First-principles data

| crystal | symmetry | functional | heat of formation [eV per atom] |
|---|---|---|---|
| GeHfSiZr | Pmmm | PBEsol | -0.6 |